Simulation summary

GFN1-xTB (tight binding) run on ordered Ga₀.₅Al₀.₅P [No. 156], -0.8% uniaxial deformation along [0001] (remark: without LO-TO splitting) finished: maximum zone-center phonon frequency (no LO-TO splitting) = 370 cm⁻¹
PBEsol run on half-Heusler MgAgSb, under biaxial strain of +2.4% in the (001) plane (remark: without LO-TO splitting) finished: maximum zone-center phonon frequency (no LO-TO splitting) = 194 cm⁻¹